Simulation summary

silver, Cu on a lattice site, 1/27 substitution; r2SCAN+rVV10 (remark: doubtful); density of states within about 0.4 eV of the Fermi level: 0.269 states/eV per atom
W3Mo4 [R3m], Ta substituting for W (next to 4 Mo and 4 W), 1 in 12; PBE; density of states within about 0.4 eV of the Fermi level: 0.534 states/eV per atom